DFT results

With r2SCAN with semicore states, we obtain for the 108 O atoms in amorphous InGaO_x (In/Ga = 1/1) (sample 7, generated by quenching, no defect introduced) (remark: such values missed their lab check; a learned potential made the glass) an absolute oxygen-17 quadrupolar coupling C_Q averaged over all oxygen atoms of 4.37 MHz, a site-averaged magnitude of the ¹⁷O NMR quadrupolar coupling C_Q (79 sites with 3 metal atoms in the first coordination shell) of 4.98 MHz and a site-averaged magnitude of the ¹⁷O NMR quadrupolar coupling C_Q (29 sites with 4 metal atoms in the first coordination shell) of 2.70 MHz.
With DD-r2SCAN, we obtain for Ni on Zr's site in monoclinic ZrO2 (P21/c) (net spin 2 μB at charge -2 and 1 μB at charge -3) a (3-/2-) defect level above the top of the valence band of 5.90 eV and a (3-/2-) defect level below the bottom of the conduction band of 0.11 eV.
Calculations on the LaNiO3(001)/wz-GaN(0001)/LaNiO3(001) heterostructure in short circuit with NiO2 electrode termination at both interfaces (film of 8 cation planes, electrodes of cubic perovskite LaNiO3 strained to match it, single polarization domain) with r2SCAN+rVV10 (remark: not checked against measurements; an electrode reconstructed; an interface reacted) yield a zero-field P_z of the mid-film structure (layered hexagonal reference) of 133.6 μC/cm2 and an out-of-plane strain ε_33 at the film's midplane (reference: bulk at the same in-plane lattice) of -0.1 %.
With HSE06//r2SCAN+rVV10, we obtain for GaN(0001), with NH2 on three in four of the top Ga atoms and NH3 on the rest, after replacing 5.7 NH2 per nm² by Br (1.05 nm² cell) (remark: a rebuilt layer, which a real surface needn't reach; the polar slab has an unscreened field) a valence-band maximum (VBM) of the upper half-slab on the absolute vacuum scale of -7.33 eV and a conduction band minimum of the slab's upper half relative to vacuum of -3.36 eV.